Within HSE06 + transition-state theory with a kT/h prefactor, an O vacancy near the interface of SiO<sub>2</sub> on Si<sub>0.75</sub>Ge<sub>0.25</sub>(001) strained to Si (0.9 Å into the Si0.75Ge0.25 from interface 1, total charge 0, reaction: Si-Si + H2O → Si-OH + H-Si) (remark: one path at one site in one model; the bonds that change differ from those named; not checked against measurements) is found to have a log10 k_−1 (k_−1 in s⁻¹, reverse step, ZPE-corrected) at 125 °C of -5.6 and a log10 k_−1 (k_−1 in s⁻¹, reverse step, ZPE-corrected) at 400 °C of 2.2.